{"compound": "LaAgAu3 intermetallic", "space_group": "Imm2", "method": "HSE06", "remark": "doubtful: the cell and its end members may not have kept one structure", "energy of mixing from LaAu4 and LaAg4 in the I4/mmm structure [meV/atom]": -23.43}